{"formula": "amorphous SiO2 with 4.1 OH per 100 Å² of surface", "case": "reaction O-[C4H12NSi]* + Ru(acac)3 → O-Ru(acac)2* + [C4H12NSi]acac (Ru(acac)3 = tris(acetylacetonato)ruthenium) at a full inhibitor layer of bis(dimethylamino)dimethylsilane (bound by SiMe2(NMe2)2 + H* → SiC4H12N* + C2H7N; 2.1 per nm²), less one molecule per cell,, 1.45 nm² cell, gas at 10 Pa", "xc": "transition-state theory on optB88-vdW//r2SCAN+rVV10", "remark": "not checked against measurements; one patch of a glass that a learned potential made; the reference layer relaxed to a lower form; the slab has a lower form; with estimated vibrations", "log10 of the rate constant of the reaction from the adsorbed state in s⁻¹ (250 °C)": -24.1}